SiGe (F-43m) with N replacing 0.926% of the Si atoms (2.2×10²⁰ cm⁻³), ordered alloy, periodic dopants in charge state q = 0, undoped lattice parameters from r2SCAN, w/o SOC | LAK on r2SCAN geometries (remark: not checked against measurements) | calculated undoped host band gap: 1.112 eV
elementary step CHCHCHC* + * → CCHCHC* + H* on Ni(111) | harmonic transition-state theory on optB88-vdW//rev-vdW-DF2 (remark: the same calculation in rev-vdW-DF2 missed its lab check on barriers) | log10 of the forward rate constant in s⁻¹ at 200 °C: 8.3 | log10 of the forward rate constant in s⁻¹ at 300 °C: 9.2 | log10 of the forward rate constant in s⁻¹ at 400 °C: 9.9 | log₁₀(k_−1/s⁻¹), reverse step, per site with θ = 1 for each reacting adsorbate, T = 300 °C: 8.1
elementary step SiH2CH3* + * → SiHCH3* + H* on Mo(110) | harmonic transition-state theory on RPBE//rev-vdW-DF2 | log10 of the forward rate constant in s⁻¹ at 200 °C: 13.0 | log10 of the forward rate constant in s⁻¹ at 300 °C: 13.1 | log10 of the forward rate constant in s⁻¹ at 400 °C: 13.1 | log₁₀(k_−1/s⁻¹), reverse step, per site with θ = 1 for each reacting adsorbate, T = 300 °C: 9.6
thermal ALD of TiSi2 on Si-terminated C49-TiSi2(021) (axes a < c < b) from Ti(N(CH3)2)4, then SiH3Cl, doses: 10 Pa for 2 s then 100 Pa for 10 s, with 5 s purges | a mean-field microkinetic model on optB88-vdW//rev-vdW-DF2 (worse than guessing on published processes) (remark: this model missed its lab check; the model has no sink for the precursor's carbon, so any that stays limits growth; saturation is unsure, as dense layers rebuild the surface; no growth of TiSi2, with solid C favoured; that may be false, as this functional puts deposition too far uphill; not yet steady) | net GPC (Si, 100 °C): 0.00 atoms/nm² | net GPC (Ti, 100 °C): 0.00 atoms/nm²
gadolinium–titanium co-doped tetragonal ZrO2 (P42/nmc), on 6.25% and 3.12% of cation sites respectively, with 1.56% of O sites vacant as compensation, fully relaxed, single Zr29Gd2TiO63 SQS | r2SCAN+rVV10 (remark: this method missed its lab check) | average low-frequency dielectric constant at constant strain: 37.9 | lowest principal static κ at fixed strain: 21.7 | intermediate principal component of the static permittivity tensor (clamped): 42.3 | largest eigenvalue of the static dielectric tensor at fixed strain: 49.7
monoclinic gallium(III) oxide, pair made of a C-on-O substitution and a vacancy on the O sublattice, charge 0, on the Ga site with 4 O at 1.84 to 1.87 Å, the O site with 3 Ga at 1.84 to 1.94 Å and the O site with 4 Ga at 1.87 to 2.07 Å | DFT (r2SCAN) (remark: such values missed their lab check, which had only other elements) | initial-state chemical shift of the gallium 2p binding energy for one atom 2.3 Å from the centre of the defect, referenced to the perfect lattice: 0.89 eV | mean initial-state Ga 2p binding energy shift of 2 atoms at 2.5 Å from the defect centre, relative to the pristine crystal: -0.23 eV | initial-state chemical shift of the gallium 2p binding energy for one atom 4.2 Å from the centre of the defect, referenced to the perfect lattice: -0.52 eV | initial-state chemical shift of the gallium 2p binding energy for one atom 4.5 Å from the centre of the defect, referenced to the perfect lattice: -0.53 eV | initial-state chemical shift of the gallium 2p binding energy for one atom 5.0 Å from the centre of the defect, referenced to the perfect lattice: 0.54 eV
NbN (space group Fm-3m), in tension along [111], other stresses relaxed | DFT (r2SCAN) (remark: this method missed its lab check; in r2SCAN the structure is unstable, or nearly so, even before it's strained; another distortion may set in much earlier; earlier instabilities weren't tested) | ideal tensile strength (ITS, first local maximum in true stress): 101.4 GPa | ideal strength to Young's modulus ratio: 0.551
gaseous TiCl3(NHMe), name: trichloro(methylamido)titanium | binary-encounter-Bethe (BEB) theory on Hartree-Fock orbitals with an ωB97M-V threshold (remark: not checked against measurements; Hartree-Fock's electronic state may differ from DFT's) | electron-impact total ionization cross section (TICS) at 10 eV: 0.0134 Å² | electron-impact total ionization cross section (TICS) at 12 eV: 0.258 Å² | electron-impact total ionization cross section (TICS) at 15 eV: 1.67 Å² | electron-impact total ionization cross section (TICS) at 20 eV: 5.63 Å² | electron-impact total ionization cross section (TICS) at 30 eV: 11.1 Å² | electron-impact total ionization cross section (TICS) at 50 eV: 15.7 Å²
calcium–thallium neutral-atom pair in isolation, b = 0 trajectory on the lowest electronic state found, as a function of relative translational energy | scalar-relativistic PBE0 (remark: not checked against measurements) | minimum interatomic separation R_min in a collision at 300 eV: 0.884 Å | minimum interatomic separation R_min in a collision at 1000 eV: 0.642 Å | minimum interatomic separation R_min in a collision at 3000 eV: 0.4519 Å
amorphous In-Ga oxide (In:Ga = 3:1), In atom (bonded to 5 O; 3.42 Å from the defect) at interstitial H (charge -1; as a hydroxyl; nearest metals In at 2.6 Å, In at 2.6 Å, In at 3.2 Å, Ga at 3.2 Å and In at 3.3 Å) | DFT (r2SCAN) (remark: such values missed their lab check, which had only other elements; a learned potential made the glass; it may ionize in a larger cell; metals trap two of the electrons, and in HSE06 such forms are almost never as stable as charge +1) | C_Q (e²qQ/h) of ¹¹⁵In: 193 MHz | asymmetry parameter η of the electric field gradient tensor: 0.56
O* on clean NiO(100), coverage of 0.73 × 10¹⁴ cm⁻² | RPBE-D3//r2SCAN+rVV10 (remark: not checked against measurements; no Hubbard U) | E_slab+ads − E_slab − E_ads,free: -2.79 eV | binding energy relative to ½ O2 (negative = more stable than ½ O2): 0.10 eV
bare Cu(111), surface Cu atom (bonded to 9 Cu, and to B of the adsorbate; 0.1 Å above the adsorbate-free surface's top heavy atom; one of 3 alike) beside reacted BBr3 (split into BBr2 (on Cu) and Br (on Cu)), coverage 1.14 per nm² | RPBE ΔSCF on r2SCAN+rVV10 geometries (remark: its lab check passed, but had no case like this; other products may be lower) | Fermi-referenced Cu 2p3/2 XPS binding energy calibrated to a single measured peak: 932.83 eV | XPS chemical shift of Cu 2p3/2 from the substrate component: 0.02 eV
a-SiO2 with an OH site density of 4.1 sites/nm², reaction [C11H19O2]* + Ru(tmm)(CO)3 → [C11H19O2]Ru(tmm)(CO)2* + CO (Ru(tmm)(CO)3 = tricarbonyl(trimethylenemethane)ruthenium) at a full inhibitor layer of 2,2,6,6-tetramethyl-3,5-heptanedione (enol) (bound by Hthd + OH* → C11H19O2* + H2O; 1.4 per nm²), A = 1.45 nm², P = 10 Pa | transition-state theory on HSE06-D3(BJ)//r2SCAN+rVV10 (remark: not checked against measurements; an unconfirmed saddle; one patch of a glass that a learned potential made; the reference layer relaxed to a lower form; the slab has a lower form; with estimated vibrations) | log10(r_net / s⁻¹) per site at 150 °C, competing reactions neglected: -25.8 | log10(r_net / s⁻¹) per site at 250 °C, competing reactions neglected: -21.2 | log10(r_net / s⁻¹) per site at 350 °C, competing reactions neglected: -18.0
F_O in amorphous In-Ga-Zn-O (In:Ga:Zn = 4:2:3), relative to half a molecule each of F2 and O2, electron chemical potential at the CBM, O site originally bonded to In at 2.07, 2.10 and 2.17 Å | HISS (remark: a learned potential made the glass; not checked against measurements; one site in one model; the ion has left its site, so it's more like an interstitial near a neutral vacancy) | energy of formation for charge state -1: 0.05 eV
gaseous ScH2⁺, singlet, cation of: scandium dihydride | r2SCAN-D4//ωB97X-D3(BJ) (remark: a ground state's spin is unsure) | triplet energy relative to the singlet (without ZPE): 0.02 eV
Hf(NMe2)4 adsorbed on bare anatase TiO2(101), adsorbed as the whole molecule, 0.52 per square nanometre | ωB97M-V//r2SCAN+rVV10 (remark: not checked against measurements; partly dissociated, with a bond stretched by over 18%) | E_slab+ads − E_slab − E_ads,free: -3.84 eV
gaseous Si(O)HMe, name: hydrido(methyl)oxosilicon | binary-encounter-Bethe (BEB) theory on Hartree-Fock orbitals with an ωB97M-V threshold (remark: not checked against measurements) | Maxwellian electron-impact ionization rate coefficient at Te = 2 eV: 1.2e-16 m³/s | Maxwellian electron-impact ionization rate coefficient at Te = 3 eV: 1.1e-15 m³/s | Maxwellian electron-impact ionization rate coefficient at Te = 5 eV: 8.4e-15 m³/s | Maxwellian electron-impact ionization rate coefficient at Te = 10 eV: 4.8e-14 m³/s
aluminum nitride, pair made of an O-on-N substitution and a vacancy on the N sublattice, charge +1, spin 1/2, about Cs symmetry, nucleus: N with 4 Al at 1.88 to 1.90 Å, 3.56 Å from the atom with the most spin, mean of 2 alike | hybrid DFT (HSE06) | p-orbital spin population in the atom's PAW sphere: 0.015 electrons
amorphous multicomponent oxide with In, Ga and Zn cations in a mole ratio of 2:1:1, Ga atom (neighbours O at 1.79, 1.85, 1.86 and 1.99 Å; nearest metal Zn at 2.88 Å; 2.07 Å from the defect) at an O vacancy (charge +2; the missing O was bonded to 1 In, 1 Ga and 1 Zn; nearest metals Ga at 2.1 Å, Zn at 2.1 Å, In at 2.3 Å, In at 3.7 Å and In at 3.8 Å) | LAK on r2SCAN geometries (remark: such values missed their lab check; a learned potential made the glass) | ⁷¹Ga quadrupole coupling C_Q (eQV_zz/h): 38.3 MHz | asymmetry parameter η of the electric field gradient tensor: 0.42
trigonal ditantalum nitride (space group P-31m), Ti diffusion by exchange with a vacancy, replacing tantalum, with a tantalum-site vacancy as its partner | DFT (r2SCAN) | titanium Bader net charge in the minimum-energy state: 1.34 e | m_Ti, lowest-energy state: 0.0 Bohr magnetons | relaxation volume Ω_rel of the lowest-energy state: -5.7 Å³ | nearest titanium-nitrogen separation in the lowest-energy state: 2.12 Å
sublimation Ga2(C2H4S2)2(Me)2(s) → Ga2(C2H4S2)2(Me)2(g) (C2H4S2 has SMILES [S-]CC[S-]), molecular crystal in the P-1 structure, primitive cell of 1 formula unit | rev-vdW-DF2 (remark: this method missed its lab check on differences between like compounds; a free molecule has an imaginary mode; this functional's sublimation energies depend on the pseudopotentials) | magnitude of the static lattice energy (vibrations neglected): 137.4 kJ/mol | enthalpy change on sublimation at 298 K: 130.6 kJ/mol | crystal dissociation energy into unrelaxed monomers: 139.0 kJ/mol | negative of the intramolecular strain energy in the crystal: -1.6 kJ/mol
gaseous FeO2, name: iron dioxide | ωB97X-D3(BJ) (remark: a ground state's spin is unsure) | harmonic vibrational wavenumber (mode 1 of 3, in increasing order): 302 cm-1 | harmonic vibrational wavenumber (mode 2 of 3, in increasing order): 977 cm-1 | harmonic vibrational wavenumber (mode 3 of 3, in increasing order): 999 cm-1
monoclinic hafnia, pair made of a N-on-O substitution and a vacancy on the O sublattice, charge +1, on the O site with 3 Hf at 2.04 to 2.14 Å and the O site with 4 Hf at 2.14 to 2.25 Å, atom: N with 4 Hf at 2.07 to 2.29 Å and 1 O at 2.64 Å, part of the defect | HSE06 ΔSCF on r2SCAN geometries (remark: such values missed their lab check) | N 1s BE shift referenced to the nitrogen-on-oxygen defect with charge -1: 0.97 eV
free-standing rock-salt (Fm-3m) MgO(100) slab with 8 cation layers, bare slab subjected to a biaxial strain of +2% | r2SCAN on r2SCAN+rVV10 geometries (remark: not checked against measurements) | specific surface energy (mean of both faces, relative to the equally strained crystal): 1.19 J/m² | energy relative to the bulk rock salt (Fm-3m) phase without strain: 182 meV per cation | energy of the equally strained crystal that it was cut from relative to the bulk rock salt (Fm-3m) phase without strain: 12.3 meV per cation | absolute vacuum-level difference between the two surfaces: 0.00 eV
Y-substituted polar orthorhombic Hf0.5Zr0.5O2 with Y on 6.25% of cation sites and 1.56% of the O sites vacant to compensate it, (111) film with εxx = εyy = +2% in the film plane, one Hf15Zr15Y2O63 SQS supercell, homogeneous reversal via space group Pbcm, O atoms traversing the cation planes | DFT (LDA) (remark: not checked against measurements) | ferroelectric switching barrier: 161.4 meV per formula unit | E_reversed − E_initial (dopants fixed in place): -3.5 meV per formula unit | ferroelectric polarization Ps along c, half of the total reversal 2P_s: 69.5 μC/cm²
zinc(II) oxide, Mn-on-Zn substitution, charge +2, spin 3/2, about Cs symmetry, nucleus: O with 1 Mn at 1.77 Å and 3 Zn at 2.13 to 2.14 Å, 1.77 Å from the atom with the most spin | PBEsol on HSE06 geometries | isotropic hyperfine parameter a for ¹⁷O: -2.16 MHz | anisotropic ¹⁷O hyperfine coupling constant b (A∥ = a + 2b): 5.13 MHz | ¹⁷O CQ: -3.76 MHz | spin-up minus spin-down electron count in the atom's Voronoi cell: 0.054 electrons
c-boron nitride, Sb-on-B substitution, net charge +2 e | DFT-PBEsol (remark: from a small supercell, whose images affect the defect strongly) | d_Sb–N (4 nearest N): 1.87 Å | force constant k of the Sb–N stretch (4 nearest N atoms): 32.7 eV/Å²
amorphous form of InGaZnO4, O atom (bonded to 5 Zn; 3.06 Å from the defect) at interstitial H (charge -1; as a hydroxyl; nearest metals Zn at 2.5 Å, Ga at 2.7 Å, Zn at 2.7 Å, In at 2.8 Å and Zn at 2.8 Å) | DFT (r2SCAN) (remark: not checked against measurements; a learned potential made the glass; metals trap two of the electrons, and in HSE06 such forms are almost never as stable as charge +1; includes a lasting rearrangement of the glass; without the cell's charged background, about 0.2 eV higher per unit of positive charge; with the core hole its sign may differ) | initial-state oxygen 1s core-electron binding energy minus its mean value in the film without defects: 0.39 eV | initial-state ΔBE(O 1s) vs. the same atom without the defect: 0.13 eV
monoclinic P21/c HfO2 co-doped with Ga (9.38%) and P (9.38%) on the cation sublattice, fully relaxed, single Hf26Ga3P3O64 SQS | r2SCAN+rVV10 | mean Bader net atomic charge on gallium: 2.01 e | mean Bader net atomic charge on hafnium: 2.72 e | mean Bader net atomic charge on phosphorus: 3.87 e | mean Bader net atomic charge on oxygen: -1.38 e
CH3C adlayer on Si-terminated NbSi2(10-12), simulation cell of 1.53 nm² in the surface plane | rev-vdW-DF2 (remark: the surface itself rearranges) | Φ at 10.4 adsorbates per nm²: 3.56 eV | mean net charge per adsorbate from Bader analysis, coverage 10.4 per nm²: -1.51 e
bcc Mo(110) / W-terminated W5Si3-type W5Si3(110) junction, stack order bottom → top, 18:4 coincidence-lattice match, strained by at most 2.3%, twist angle 7° between consecutive crystals' close-packed rows | DFT-PBEsol (remark: the same calculation in r2SCAN missed its lab check; an idealized interface) | Wad of the Mo/W5Si3 interface with Mo below: 4.95 J/m²
elementary step CH3CCH* → CH3C* + CH* on NiAl(110) with mixed Al/Ni termination | optB88-vdW//rev-vdW-DF2 (remark: not checked against measurements) | ΔEr (each adsorbed species calculated separately): 0.69 eV